Calculated properties

| Compound | Symmetry | System | Theory | Remark | Magnetic moment per atom [Bohr magnetons per atom] |
|---|---|---|---|---|---|
| LiNiO2 | C2/m | +1.5% biaxial strain in the (100) plane | DFT (PBE) | - | 0.25 |
| Sr2ZrRuO6 | I4/m, No. 87 | [100] axis strained by +1.5%, remaining dimensions unchanged | DFT (LDA) | - | 0.20 |
| VWS3Se | P3m1 | on the lattice of TaWS3Se | PBE+D3(BJ) | - | 0.13 |
| Sr3TiCr2O9 | P-3m1 | - | PBE+U | - | 0.13 |
| Cr4VN5 | R-3m, No. 166 | - | TPSS | doubtful | 0.92 |
| Co4InGa | P-6m2, No. 187 | - | DFT (LDA) | doubtful | 0.63 |
| Ni2Ge | P63/mmc, No. 194 | cell parameters taken from Ni2In | DFT (PBE) | - | 0.00 |
| Mg16NiAl12 | R3m, No. 160 | - | DFT (PBE) | - | 0.00 |
| Fe2OSe | I-4m2 | - | hybrid DFT (HSE06) | not the ground state | 1.89 |
| HfWTi2O8 | Imm2, No. 44 | - | WC | - | 0.15 |
| MnCoNi2 | Pmmm | - | BLYP | - | 1.53 |
| CsKCrF6 | F-43m, No. 216 | - | DFT (LDA) | - | 0.22 |